Calculated properties

Formula, Space group, System, Theory, ΔE_sub [eV]
Au5In, P4/mmm, "Pb substituting for In, 1 in 4", DFT-r2SCAN, 0.7
ordered Mg3Ga0.5Al0.5, P4/mmm, "Al-site Ge, 1 in 4", r2SCAN+SOC, -0.4